Simulation summary

Be1 Cr3 O6 (space group Pmn21) / r²SCAN+U / net magnetic moment 0.80 μB/atom
Fe1 Ga1 Mn1 Se4 (space group I-4) / r2SCAN / net magnetic moment 0.00 μB/atom
Fe2 Mg1 O4 (space group P-3m1) / r²SCAN+rVV10 / net magnetic moment 0.00 μB/atom; vs experiment: Fe2 Mg1 O4 (spinel, Fd-3m): saturation moment per atom 0.157 μB
I10 Th1 Tl6 (space group C2/m) / r²SCAN+rVV10 / net magnetic moment 0.00 μB/atom
Cs1 Na5 Te3 (space group P-3m1) / r²SCAN+rVV10 / net magnetic moment 0.00 μB/atom
K2 Na1 P3 Zn3 (space group P-6m2) / HSE06 / net magnetic moment 0.00 μB/atom
C1 Cl2 Cr2 (space group P-3m1) / r²SCAN+rVV10 / net magnetic moment 0.00 μB/atom
Rb2CrCl6 (space group Fm-3m) / r²SCAN+U+rVV10 / net magnetic moment 0.22 μB/atom
C4 Ca1 O4 (space group I41/amd) / r2SCAN / net magnetic moment 0.00 μB/atom
Cu1 Sc1 Se3 Sr1 (space group P21/m) / HSEsol / net magnetic moment 0.00 μB/atom
O1 Re1 (space group Pm-3m) / PBE / net magnetic moment 0.00 μB/atom
K3 O4 V1 (space group I-42m) / r²SCAN+D3 / net magnetic moment 0.00 μB/atom
Lu2 Mo1 O6 (space group I41/acd) / r2SCAN / net magnetic moment 0.00 μB/atom
Cs5 Fe2 P4 (space group C2) / r2SCAN / net magnetic moment 0.00 μB/atom
Ba1 H4 Mg1 (space group Cmcm) / r2SCAN / net magnetic moment 0.00 μB/atom
C4 U1 W4 (space group I4/m) / r2SCAN / net magnetic moment 0.18 μB/atom
Be3 Ge4 Li8 O15 (space group Cmc21) / r²SCANh / net magnetic moment 0.00 μB/atom
In1 Na1 S4 Sc2 (space group P2/m) / r²SCAN+rVV10 / net magnetic moment 0.00 μB/atom
Ba1 Cu1 P1 (space group P63/mmc) / r²SCAN+rVV10 / net magnetic moment 0.00 μB/atom
TlAg3S2 (space group R-3m) / HSE06 / net magnetic moment 0.00 μB/atom
Be2 Mg1 O3 (space group Cmc21) / r2SCAN / net magnetic moment 0.00 μB/atom
BrF (space group P21) / r²SCAN+rVV10 / net magnetic moment 0.00 μB/atom
Cd1 Mn1 O3 (space group Pnma) / r²SCAN+U (remark: the magnetic order is undecided) / net magnetic moment 0.60 μB/atom
Ca3 Hg1 O6 Pb1 (space group R-3c) / r2SCAN / net magnetic moment 0.00 μB/atom